{"compound": "MgPd2Cu", "space_group": "#12", "method": "DFT (PBEsol)", "electronic density of states near the Fermi level (within about 0.4 eV) [states/eV per atom]": 0.239}
{"compound": "Ti6In2N", "space_group": "#123", "system": "Ga incorporated on the In sublattice, substituted fraction x = 1/8", "method": "DFT (r2SCAN)", "electronic density of states near the Fermi level (within about 0.4 eV) [states/eV per atom]": 1.039}
{"compound": "ScZn2", "space_group": "P63/mmc", "system": "Mg substituting for Zn (6-fold site), 1 in 24", "method": "SG4", "electronic density of states near the Fermi level (within about 0.4 eV) [states/eV per atom]": 0.859}
{"compound": "Sn2Ge5Si", "space_group": "#8", "system": "neutral Si on the Sn site (next to 1 Ge, 2 Si and 1 Sn), 32-atom supercell", "method": "DFT (r2SCAN)", "electronic density of states near the Fermi level (within about 0.4 eV) [states/eV per atom]": 0.039}